Simulation summary

crystal; case; functional; remark; initial-state component of the Au 4f XPS chemical shift, referenced to gold substituting for titanium in the -3 charge state [eV]
rutile (titanium dioxide); Au substituting for Ti, charge +1, atom: Au with 6 O at 1.98 to 2.00 Å, part of the defect; r2SCAN ΔSCF; "such values missed their lab check, which had only other elements; the frozen core may make Au's shifts too large"; 5.88